Simulation summary

Crystal & Functional & Remark & Result \\
\hline
zinc-blende ZnTe(110)/hexagonal MoSe2(0001) interface & r2SCAN+rVV10 & - & work per unit area to separate the interface into two free surfaces 0.212 J/m^2; d_min (film–substrate) 3.56 Å; interfacial dipole -0.0712 eV \\
Fm-3m Ac(111) on P63/mmc Ti(0001) & r2SCAN+rVV10 & - & work per unit area to separate the interface into two free surfaces 2.57 J/m^2; d_min (film–substrate) 3.09 Å; ΔΦ (film relative to the substrate) -1.54 eV \\
orthorhombic SrHfO3(010)/cubic Ge(100) interface & r2SCAN+rVV10 & - & work per unit area to separate the interface into two free surfaces 1.14 J/m^2; d_min (film–substrate) 1.87 Å; interfacial dipole -1.12 eV \\
trigonal TiSe2(0001)/cubic NaCl(100) interface & r2SCAN+rVV10 & this method failed a lab check: work of separation & work per unit area to separate the interface into two free surfaces 0.221 J/m^2 \\